Computed values

| Compound | Symmetry | Case | Functional | Relative weight of the Wigner coherence term in κ$_{lat}$ at 300 K (BTE with an ML interatomic potential) [%] | MLIP-BTE ratio of four-phonon to total scattering for heat-conducting modes at T = 300 K [%] | MFP below which phonons contribute 50% of κ$_{lat}$ at 300 K (ML potential, BTE) [nm] | κ$_{lat}$ (a axis, 300 K, MLIP-BTE) [W/(m K)] | κ$_{ph}$,b (300 K, MLIP + BTE) [W/(m K)] | Lattice contribution to the c-axis thermal conductivity at 300 K from Boltzmann transport theory with a machine learning potential (MLP) [W/(m K)] |
|---|---|---|---|---|---|---|---|---|---|
| AgBS$_2$ | I$\bar{4}$2d, no. 122 | temperature: 300 | Boltzmann equation in PET-MAD, on a structure that the potential relaxed and DFT didn't | 14.35 | 27.2 | 3.1 | 2.26 | 2.26 | 1.89 |